At the WC level, LiSr2AsO (P4/mmm) shows a heat of formation of -1.83 eV atom⁻¹.

According to DFT (PBEsol), ordered Ba0.5Sr0.5Te (R3m) has a heat of formation of -1.70 eV atom⁻¹.

According to HISS, ZrCdCu2S2Se2 (Fmm2) (remark: doubtful) has an effective mass of electrons of 0.82 m₀.

According to r2SCAN meta-GGA, HfNi (P2_1/m) has a DOS near E_F (about ±0.2 eV) of 0.561 states/eV per atom and an average Fermi velocity of 3.366 10⁵ m/s.